DFT results

compound; symmetry; method; computed direct gap Eg^dir [eV]; lab value
hexagonal AgBiTe2; P6_3mc; HSE06 hybrid DFT; 1.14; AgBiTe2 (rocksalt (B1), Fm-3m): band gap = 0.3 eV